Computed values

* Sr2Pt2Al3 (C2/m), (100) surface, 9.7 Å film: r2SCAN+SOC calculated E_gap 0.00 eV
* NiAs-type NbS (P63/mmc), (10-10) surface, 11.3 Å film: r²SCAN calculated E_gap 0.00 eV
* Mg2Au2Ag3 (C2/m), (001) surface, 12.9 Å film: OFR2 calculated E_gap 0.00 eV
* orthorhombic Ca2MgSe3 (Immm), (100) face, 6.1 Å thick film: HISS calculated E_gap 1.51 eV
* tetragonal Ag9Cu (P4/mmm), (101) face, 8.5 Å thick film: HSEsol calculated E_gap 0.00 eV
* Y3LuCu4C4 (I-42m): r²SCAN calculated E_gap 0.00 eV
* tetragonal Sr4Sb2O (I4mm), (100) face, 12.3 Å thick film: AM05 calculated E_gap 0.00 eV
* trigonal Au2In6Sn (P-3m1), (10-10) face, 12.1 Å thick film: HSE calculated E_gap 0.00 eV
* orthorhombic Cu2SnS3 (Cmc21), (100) face, 11.4 Å thick film: HSE calculated E_gap 1.26 eV
* monoclinic SrGeSe3 (C2/m), (001) face, 14.1 Å thick film: HSE calculated E_gap 2.35 eV
* V3S2 (I4/mmm), sheet, 2 layers: HSE06+D3(BJ) calculated E_gap 0.00 eV
* monoclinic KNa2H3Cl6 (C2/m): HSE calculated E_gap 6.59 eV
* Y4TaN5 (I4): HSEsol calculated E_gap 0.00 eV
* monoclinic Mg4Zr4Pd7Pt (Cm): HSE calculated E_gap 0.00 eV
* triclinic SbAs3N4O4 (P1): HSE calculated E_gap 3.50 eV
* tetragonal HfNb5B4 (P4/m): r²SCAN calculated E_gap 0.00 eV
* monoclinic InGa2Al2BAs6 (Cm): GGA-PBEsol (remark: doubtful: the gap is so narrow that the bands may be crossed or inverted) calculated E_gap 0.06 eV
* tetragonal Ti2CrSi2 (P4/mbm): HSE calculated E_gap 0.00 eV
* NiCu2Al2, slab model of the (0001) surface, thickness ≈ 10 Å, indices referred to the ordered cell, Mn substituted for the outermost Al: HSE calculated E_gap 0.00 eV
* trigonal MgYAlGe2 (P3m1), (11-20) face, 4.2 Å thick film: HSE calculated E_gap 1.02 eV
* trigonal Co2AuCuSn4 (P-3m1), (10-10) face, 10.5 Å thick film: HSE calculated E_gap 0.00 eV
* trigonal YF3 (P-3c1), (0001) face, 6.9 Å thick film: HISS+SOC calculated E_gap 10.16 eV
* orthorhombic ZnInNO (Pca21): HSE calculated E_gap 1.33 eV
* Sc8Co3Au3Cu2 (I4/mmm): r²SCAN calculated E_gap 0.00 eV